Computed values

formula, theory, N(E) within ~0.4 eV of E_F [states/eV per atom], polycrystalline shear modulus in the Voigt-Reuss-Hill approximation [GPa], isotropic Young's modulus in the Voigt–Reuss–Hill (VRH) scheme [GPa], elastic modulus C11 [GPa], elastic modulus C12 [GPa], elastic modulus C44 [GPa]
NaCl-type LaSb, GGA-PBEsol, 0.200, 31.50, 79.93, 145.2, 13.86, 18.31